Simulation summary

a single Ni adatom on Ru(10-10) / r2SCAN+rVV10 (remark: this method missed its lab check on barriers; the program warned about an electronic state; the slab's magnetism may be an artefact) / surface migration energy by the hopping mechanism, second easiest direction 1.111 eV
W/Ir(110) (single adatom) / r2SCAN+rVV10 (remark: this method missed its lab check on barriers; the program warned about an electronic state; the slab's magnetism may be an artefact) / surface migration energy by the hopping mechanism, second easiest direction 2.034 eV / exchange diffusion barrier with a surface atom 0.850 eV
single Pd adatom on clean tetragonal W$_{2}$N(001) (β-Mo$_{2}$N structure) / RPBE (remark: the same calculation in r2SCAN+rVV10 missed its lab check on barriers; the surface is metastable, as it has a lower form) / surface migration energy by the hopping mechanism, second easiest direction 1.331 eV